First-principles data

According to r2SCAN+rVV10, Ba3PdSb2 (Pnma) has a modulus of rigidity (G) of 18 GPa and a Young's modulus E of 46 GPa.
At the r2SCAN level, TaN (P63/mmc) shows a modulus of rigidity (G) of 160 GPa and a Young's modulus E of 415 GPa. In experiments on TaN (hcp), the Young's modulus is 575.6 GPa.
According to r2SCAN, gamma2-Mn5Al8 (remark: the magnetic order is undecided) has a largest atom-resolved magnetic moment of 3.31 μ_B, a saturation magnetization of 0.23 T and an abs((N_↑ − N_↓)/(N_↑ + N_↓)) at EF of 19 %.
According to r2SCAN, Ta9Nb18CuB36 (Imm2) (treated as non-magnetic) has an average volume per atom of 10.5 A^3/atom.